Crystal, Symmetry, System, Method, Remark, Energy relative to the hcp structure [meV/atom]
Al, Fm-3m, -, DFT-LDA, doubtful: it includes the strain energy of another functional's geometry, -37.18
dhcp elemental silver, -, P63/mmc starting geometry, WC, doubtful: it includes the strain energy of another functional's geometry, -3.92
Be, Fm-3m, -, DFT (PBE), doubtful: it includes the strain energy of another functional's geometry, 83.51
Co, Im-3m, -, PET-OMat-S (machine-learned potential), -, 102.3
titanium, #225, -, PET-MAD-S 1.6 (machine-learned potential), -, 63.70
copper, #227, -, GFN1-xTB (tight binding), -, 63.85
alpha-elemental iron, -, starting from orthorhombic Fmmm, DFT (PBE), doubtful, -87.71
face-centered cubic scandium, -, -, MACE-MPA-0 (machine-learned potential), -, 51.69
Pd, Im-3m, -, r2SCAN meta-GGA, doubtful: it includes the strain energy of another functional's geometry, 8.27
magnesium metal, #229, -, DFT (PBEsol), doubtful: it includes the strain energy of another functional's geometry, 30.87
bcc ruthenium metal, -, -, GFN1-xTB (tight binding), -, 564.1